Simulation summary

PBEsol on rescaled r²SCAN geometries predicts that a free-standing 0.43 nm thick (001) film of TiSi2 in Fddd (with a the shortest axis and c the longest, 2 atomic layers, 300 K, current along [100]) (remark: not checked against measurements) has a ballistic-limit G/W (chemical potential shift Δμ = -0.2 eV) of 3.98 G₀/nm, a ballistic-limit G/W (chemical potential shift Δμ = -0.1 eV) of 4.47 G₀/nm, a ballistic-limit G/W (chemical potential shift Δμ = +0.1 eV) of 4.49 G₀/nm and a ballistic-limit G/W (chemical potential shift Δμ = +0.2 eV) of 4.21 G₀/nm. r²SCAN+rVV10//rev-vdW-DF2 gives scission of surface-bound COOH into surface-bound CO and OH on Ru(10-11) (remark: the same calculation in rev-vdW-DF2 missed its lab check) an energy barrier for the surface reaction from the adsorbed initial state of 0.59 eV.